DFT results

HSE predicts that the (0001) surface of rhombohedral O9 Te4 in R-3 (terminated by 3 O over 3 Te, 3 O and 3 O, from the bulk band edges) has an IP of 7.39 eV.
r²SCAN+rVV10 predicts that the (10-11) surface of KCd4As3 in R-3m (ending in half a plane of K over Cd) has an out-of-plane displacement of outer potassium atoms (positive away from the slab centre) of 0.20 Å.
r²SCAN with HSE06 band edges predicts that Li on Ca's site in CaSnO3 in R-3 has a (0/−1) CTL above the VBM of 1.28 eV and a (0/−1) CTL below the CBM of 3.51 eV.
HSE gives the (100) surface of Tutton salt Rb2Ni(SeO4)2·6H2O (terminated by O over O and RbH3, from the bulk band edges) an IP of 7.70 eV.
r²SCAN predicts that the (001) surface of Sr2CdWO6 in P21/c (ending in half a plane of Sr over O, from the bulk band edges) has a CBM depth below vacuum of 0.57 eV.
r²SCAN predicts that Cu and Hg on each other's sites in Cu2HgIn2S5 in Cm (charge: 0) has a formation energy of a pair of neighbouring anti-site defects of 0.07 eV.
r²SCAN with HSE06 band edges gives F(S) in orthorhombic Ga1 S5 Sc1 Sr2 in Cmc2_1 (4a (0, 0.35, 0.68), allowed μi giving the lowest defect ΔHf) (remark: further charges may be stable) a defect formation energy at the valence band maximum (q = +1) of -1.07 eV, a defect formation energy at the valence band maximum (q = 0) of 1.56 eV and a defect formation energy at the valence band maximum (q = -1) of 4.98 eV.
r²SCAN+rVV10 with HSE06 band edges gives Va(Tm) in monoclinic In1 Na3 Se6 Tm2 in C2/m (growth conditions giving the lowest defect formation energy) (remark: further charges may be stable) a formation energy (EF = Eg/2) of 1.87 eV.
r²SCAN with HSE06 band edges predicts that Cl(O) in monoclinic Al4 O8 Si1 in C2/m (Wyckoff 4i, at 0.36 0 0.54 in direct coordinates) has a number of unpaired electrons (q = +1) of 0.00, a number of unpaired electrons (q = 0) of 1 and a number of unpaired electrons (q = -1) of 0.00.
r²SCAN with HSE06 band edges predicts that Va(P) in tetragonal Ge2 P2 Sr1 in P4_2mc (growth conditions giving the lowest defect formation energy) has a formation energy (EF = Eg/2) of 1.55 eV.
r²SCAN with HSE06 band edges gives F on Se's site in Ag2CdSiSe2S2 in C2 an E_ZPL (hole capture, initial charge -1) of 1.03 eV, a Franck–Condon relaxation energy on hole trapping by the -1 charge state of 0.30 eV, an average phonon energy for hole capture in charge state -1 of 27 meV, a HR factor S, lower limit (h⁺ capture, charge state -1) of 10.9, a classical barrier ΔEb for non-radiative hole capture in the -1 charge state of 0.45 eV and a peak emission energy Eem for hole capture at charge -1 (if radiative) of 0.73 eV.
r²SCAN with HSE06 band edges predicts that Va(S) in chalcopyrite silver thiogallate in I-42d has a (+2/0) CTL above the VBM of 0.68 eV, a (+2/0) CTL below the CBM of 1.57 eV, a (0/−1) CTL above the VBM of 1.74 eV, a (0/−1) CTL below the CBM of 0.51 eV, a (−1/−2) CTL above the VBM of 2.19 eV and a (−1/−2) CTL below the CBM of 0.06 eV.